Calculated properties

| compound | space group | case | functional | remark | surface energy [J/m2] |
|---|---|---|---|---|---|
| InBiAsSb(11-20) slab | R3m | 6.2 Å film | PET-OMat-S (machine-learned potential) | - | 0.28 |
| In3P2As(11-20) slab | P3m1 | 8.4 Å film | r²SCAN | - | 0.64 |
| NbAl | Cmmm | (010) surface, 6.4 Å film | PET-OMat-S (machine-learned potential) | - | 1.66 |
| ordered PdGe0.5Si0.5(010) slab | Pmc21 | 6.2 Å film | PET-OMat-S (machine-learned potential) | - | 1.32 |
| CoRh(11-20) slab | R-3m | 7.9 Å film | GGA-PBE | - | 2.20 |
| ZnPbNP | P3m1 | (11-20) surface, 7.5 Å film | rVV10 | doubtful: it includes the strain energy of another functional's geometry | 0.71 |
| ordered Sn0.5Si0.5C(11-20) slab | P63mc | 5.0 Å film | PET-OMat-S (machine-learned potential) | - | 1.69 |
| Mg2AsCl(11-20) slab | R3m | 8.7 Å film | SCAN | doubtful: it includes the strain energy of another functional's geometry | 0.37 |